DFT results

At the HSE level, Cu on the Si site in α-quartz SiO₂ (charge +1, spin 2, about C2 symmetry, nucleus: O with 2 Si at 1.59 to 1.63 Å, 4.22 Å from the atom with the most spin, mean of 2 alike) (remark: a lower, rearranged state exists) shows a ¹⁷O A_iso of -2.13 MHz, a ¹⁷O dipolar hyperfine coupling T (A∥ = a_iso + 2T) of -1.86 MHz, a ¹⁷O NQCC of -5.09 MHz, an EFG asymmetry (Vxx − Vyy)/Vzz of 0.23, a spin density integrated over the atom's Voronoi cell of 0.037 electrons and an integrated s spin density inside the atomic PAW sphere of 0.001 electrons.